DFT results

Q: What does r²SCAN shifted to the HSE06 gap give for Li2InSbS4 [P2/m]?
A: The principal refractive index at 589 nm (axis inclined 9° to c) is 3.11, the index of refraction along b at a wavelength of 589 nm is 3.42 and the RI at 589 nm (almost normal to the bc plane) is 3.73.

Task: estimate the r²SCAN shifted to the HSE06 gap result for Cs$_2$HO$_4$V [Cmc2$_1$].
Answer: refractive index n along [100] at λ = 589 nm 1.75, index of refraction along b at a wavelength of 589 nm 1.74 and RI at 589 nm (along c) 1.72

Task: estimate the r²SCAN+U shifted to the HSE06 gap result for Nb3V(PO4)6 [P1].
Answer: principal refractive index at 589 nm (axis inclined 55° to c) 1.85, RI at 589 nm (vibration direction 44° from b) 1.86 and principal refractive index at 589 nm (10° from a) 1.87

Task: estimate the r²SCAN+rVV10 shifted to the HSE06 gap result for SrS$_3$ (strontium trisulfide) [Aea2].
Answer: refractive index n along [100] at λ = 589 nm 2.35, index of refraction along b at a wavelength of 589 nm 2.47 and RI at 589 nm (along c) 2.37

Q: What does r²SCAN shifted to the HSE06 gap give for Ba$_2$CoH$_6$Li [P-3m1]?
A: The ordinary-ray index of refraction at a wavelength of 589 nm is 2.82 and the RI at 589 nm (along c) is 2.74.

Q: What does r²SCAN+rVV10 shifted to the HSE06 gap give for Ga$_2$Mg$_2$Te$_5$ [P-3m1]?
A: The ordinary-ray index of refraction at a wavelength of 589 nm is 3.13 and the RI at 589 nm (along c) is 3.86.

Task: estimate the r²SCAN+rVV10 shifted to the HSE06 gap result for NdRbSe$_2$ [R-3m].
Answer: ordinary-ray index of refraction at a wavelength of 589 nm 2.48 and RI at 589 nm (along c) 2.31

Q: What does r²SCAN+U shifted to the HSE06 gap give for LaMnO$_6$SnSr [P1]?
A: The principal refractive index at 589 nm (50° from a) is 2.15, the principal refractive index at 589 nm (42° from a) is 2.21 and the RI at 589 nm (vibration direction 34° from b) is 2.21.

Task: estimate the r²SCAN shifted to the HSE06 gap result for Ag$_3$AsSe$_3$ [C2/c].
Answer: refractive index approximately perpendicular to (001) at a wavelength of 589 nm 3.18, principal refractive index at 589 nm (6° from a) 3.61 and index of refraction along b at a wavelength of 589 nm 3.81

Task: estimate the r²SCAN shifted to the HSE06 gap result for Gd$_4$O$_{12}$Zr$_3$ [P-1].
Answer: RI at 589 nm (vibration direction 51° from b) 2.04, principal refractive index at 589 nm (40° from a) 2.07 and RI at 589 nm (vibration direction 40° from b) 2.08

Task: estimate the r²SCAN+rVV10 shifted to the HSE06 gap result for AgC6F5 [Cmcm].
Answer: refractive index n along [100] at λ = 589 nm 1.90, index of refraction along b at a wavelength of 589 nm 2.04 and RI at 589 nm (along c) 1.65

Task: estimate the r²SCAN shifted to the HSE06 gap result for MgHg2F6 [P42/mnm].
Answer: ordinary-ray index of refraction at a wavelength of 589 nm 1.62 and RI at 589 nm (along c) 1.65

Q: What does r²SCAN shifted to the HSE06 gap give for CsRb2PdF5 [P4/mbm]?
A: The ordinary-ray index of refraction at a wavelength of 589 nm is 1.55 and the RI at 589 nm (along c) is 1.57.

Q: What does r²SCAN+rVV10 shifted to the HSE06 gap give for DyGdH$_2$I$_4$ [P-6m2]?
A: The ordinary-ray index of refraction at a wavelength of 589 nm is 2.32 and the RI at 589 nm (along c) is 2.30.

Q: What does r²SCAN+rVV10 shifted to the HSE06 gap give for AuBiS$_2$ [R-3m]?
A: The ordinary-ray index of refraction at a wavelength of 589 nm is 3.25 and the RI at 589 nm (along c) is 3.44.

Task: estimate the r²SCAN shifted to the HSE06 gap result for ZrCuSiAs-type AsLaOZn [P4/nmm].
Answer: ordinary-ray index of refraction at a wavelength of 589 nm 3.37 and RI at 589 nm (along c) 3.07

Task: estimate the r²SCAN+U shifted to the HSE06 gap result for Cu$_3$Fe$_4$O$_{24}$P$_6$ [P-1].
Answer: principal refractive index at 589 nm (axis inclined 43° to c) 1.78, RI at 589 nm (vibration direction 41° from b) 1.87 and RI at 589 nm (vibration direction 49° from b) 1.88

Task: estimate the r²SCAN+U shifted to the HSE06 gap result for O$_6$PuU$_2$ [Immm].
Answer: refractive index n along [100] at λ = 589 nm 2.45, index of refraction along b at a wavelength of 589 nm 2.13 and RI at 589 nm (along c) 2.00

Task: estimate the r²SCAN+rVV10 shifted to the HSE06 gap result for C$_{14}$H$_{14}$N$_4$O$_6$ [P-1].
Answer: principal refractive index at 589 nm (27° from a) 1.53, RI at 589 nm (vibration direction 50° from b) 1.90 and principal refractive index at 589 nm (axis inclined 41° to c) 1.96

Task: estimate the r²SCAN+U shifted to the HSE06 gap result for ZnMnP2O7 [P21/c].
Answer: refractive index approximately perpendicular to (001) at a wavelength of 589 nm 1.68, principal refractive index at 589 nm (7° from a) 1.70 and index of refraction along b at a wavelength of 589 nm 1.71

Q: What does r²SCAN+rVV10 shifted to the HSE06 gap give for SnF$_4$ (tin(IV) fluoride) [Ccce]?
A: The refractive index n along [100] at λ = 589 nm is 1.60, the index of refraction along b at a wavelength of 589 nm is 1.54 and the RI at 589 nm (along c) is 1.61.

Task: estimate the r²SCAN+rVV10 shifted to the HSE06 gap result for C11H14OS [P-1].
Answer: refractive index n along [100] at λ = 589 nm 1.59, principal refractive index at 589 nm (axis inclined 39° to c) 1.84 and RI at 589 nm (vibration direction 48° from b) 1.95

Task: estimate the r²SCAN shifted to the HSE06 gap result for O$_{11}$S$_2$V$_2$ [P2$_1$/c].
Answer: refractive index n along [100] at λ = 589 nm 1.90, index of refraction along b at a wavelength of 589 nm 1.96 and refractive index at 589 nm normal to the ab plane 1.98

Task: estimate the r²SCAN+rVV10 shifted to the HSE06 gap result for As$_2$Ba$_2$Na$_3$PSr [Amm2].
Answer: refractive index n along [100] at λ = 589 nm 3.29, index of refraction along b at a wavelength of 589 nm 3.43 and RI at 589 nm (along c) 3.41

Task: estimate the r²SCAN+rVV10 shifted to the HSE06 gap result for I$_4$MgSr [P2/m].
Answer: RI at 589 nm (almost normal to the bc plane) 2.01, index of refraction along b at a wavelength of 589 nm 2.04 and principal refractive index at 589 nm (axis inclined 9° to c) 2.05

Q: What does r²SCAN+rVV10 shifted to the HSE06 gap give for C$_{27}$H$_{20}$Br$_2$O$_3$ [P1]?
A: The RI at 589 nm (vibration direction 50° from b) is 1.73, the principal refractive index at 589 nm (axis inclined 24° to c) is 1.83 and the principal refractive index at 589 nm (19° from a) is 1.93.

Task: estimate the r²SCAN+rVV10 shifted to the HSE06 gap result for Rb$_2$S$_4$SrZn$_2$ [C2/m].
Answer: RI at 589 nm (along c) 2.09, index of refraction along b at a wavelength of 589 nm 2.14 and RI (589 nm, ⊥ bc plane) 2.15

Q: What does r²SCAN shifted to the HSE06 gap give for CsH2PO4 [P21/c]?
A: The index of refraction along b at a wavelength of 589 nm is 1.53, the refractive index at 589 nm normal to the ab plane is 1.54 and the refractive index n along [100] at λ = 589 nm is 1.55.
Experimentally, CsH2PO4 (P21/m) has a refractive index of 1.524 (at 589 nm, greatest principal value, optical microscopy).

Task: estimate the r²SCAN+rVV10 shifted to the HSE06 gap result for Br$_2$Fr$_3$I [P-3m1].
Answer: ordinary-ray index of refraction at a wavelength of 589 nm 1.71 and RI at 589 nm (along c) 1.72

Q: What does r²SCAN+rVV10 shifted to the HSE06 gap give for NSbSr$_2$Zn [P2$_1$/m]?
A: The principal refractive index at 589 nm (axis inclined 5° to c) is 3.00, the RI at 589 nm (almost normal to the bc plane) is 3.36 and the index of refraction along b at a wavelength of 589 nm is 3.88.

Q: What does r²SCAN+rVV10 shifted to the HSE06 gap give for BiSbI6 [C2]?
A: The refractive index at 589 nm normal to the ab plane is 2.98, the index of refraction along b at a wavelength of 589 nm is 3.10 and the refractive index n along [100] at λ = 589 nm is 3.11.

Q: What does r²SCAN shifted to the HSE06 gap give for Ge$_2$NpO$_8$Y [I-4m2]?
A: The ordinary-ray index of refraction at a wavelength of 589 nm is 2.09 and the RI at 589 nm (along c) is 2.14.